Formula	Space group	Case	Theory	Remark	Result
PdSBr	C2/m, No. 12	-1.5% isotropic strain within the (001) plane	HSE06	-	computed direct band gap 1.805 eV
MoTaNb2W4	C2/m	-	PET-OMat-S (machine-learned potential)	without LO-TO splitting	ω_max(Γ) 277 cm^-1
MnTi₂Se₃S₃	Cm, No. 8	-	PBEsol	doubtful: it includes the strain energy of another functional's geometry	E_form -0.99 eV/atom
Co2Ir3Al4	Pmmm	on the lattice of Co2Cu3Al4	PBEsol	-	computed band gap E_g 0.00 eV